* GeLaRu (010) [Cmcm]: r²SCAN electron work function 2.20 eV
* ThCr2Si2-type BaCu2S2: r²SCAN+rVV10 magnetic moment per atom 0.00 Bohr magnetons per atom
* NbSbSi3Ti [Cmcm]: r²SCAN magnetic moment per atom 0.00 Bohr magnetons per atom
* 9 µm, 2×10¹⁵ cm⁻³ doped 2H-BP drift layer: PBEsol energy of formation from the binary constituents 7.2 meV atom⁻¹
* PdSr (111) [Pm-3m]: PBE γ_surf 0.73 J/m^2
* Al4HfTa [P63mc], H in an interstitial position: r²SCAN binding energy (BE) of one additional H atom -0.56 eV, volume occupied by a single inserted H atom 3.4 Å3, ΔM_tot of the cell on adding one H atom 0.00 μ_B
* GaP doped to 10^19.3 cm⁻³ with beryllium, grown at 1000 °C in 10^−1 bar of hydrogen with the anion chemical potential a fraction 0.57 of the way from the anion-poor to the anion-rich limit, and subsequently annealed at 550 °C: VASP (PBEsol) log10 of the free hole concentration p in cm⁻³ 19.30, log10 of the compensating charge concentration in cm⁻³ 14.7, dopant supersaturation -0.546 eV
* Cu(111) surface under −1% strain at 165 °C and 100 Pa: RPBE lowest ΔE for place exchange with the second layer 0.00 eV, barrier for the reaction of atomic oxygen with atomic hydrogen 1.05 eV, barrier height for OH + H 0.92 eV